Simulation summary

When KInO2 (R-3m) is calculated with r2SCAN, the orientation-averaged dn/dp is -1.50 10⁻³ per GPa, the maximum stress-optic coefficient is 4.6 per TPa and the maximum M_2 (longitudinal acoustic mode) is 1.60 10⁻¹⁵ s³/kg.